Calculated properties

According to r2SCAN meta-GGA, an O vacancy (charge +1; the missing O was bonded to 2 Ga and 1 Zn; nearest metals Zn at 1.8 Å, Ga at 1.8 Å, Ga at 2.8 Å, Ga at 3.7 Å and In at 3.9 Å) in low-density a-InGaZnO4 (ρ = 5.24 g/cm³) (remark: not checked against measurements; a learned potential made the glass; this form is never the stable one in HSE06) has an rms width of the whole ESR spectrum from In, Ga and H hyperfine coupling of 86.0 mT, a square root of the second central moment of the full EPR spectrum due to In, Ga and H hyperfine interactions without the nucleus contributing most of 18.2 mT and a fractional spin participation ratio in a supercell of approximately 170 atoms of 0.032.